DFT results

| crystal | symmetry | system | theory | remark | result |
|---|---|---|---|---|---|
| cubic Gd₃GaO | Pm-3m, #221 | - | PBEsol | not the ground state | a 4.699 Å; ρ_calc 8.924 g/cm^3; average nearest-neighbor distance 2.544 Å; shortest Gd–X distance (X in the first shell) 2.349 Å; longest Gd–neighbour distance in the first coordination sphere 2.349 Å |
| TiNbNi2Zn2 | P-3m1 | +2% uniaxial strain along [1-100] | r²SCAN+rVV10 | - | atomic volume 13.3 A^3/atom |